crystal & method & closest Ti(ads)–N(surf) contact [Å] & shortest Ti(adsorbate)–Ti(surface) bond length [Å] & adsorbate Ti–F bond length [Å] \\
\hline
TiF adsorbed on N/Ti-terminated TiN(100) & rev-vdW-DF2 & 2.06 & 2.50 & 1.82 \\